{"formula": "junction between AlN and GaN on a (0001) GaN substrate", "xc": "HSE06 + SOC", "remark": "this method failed a lab check: barrier for holes", "VBO (first layer relative to the second layer) [eV]": -0.487, "measured": "the interface of GaN with AlN (wurtzite): valence band offset = 0.57 eV (in size, film, AlN grown on GaN, strained)"}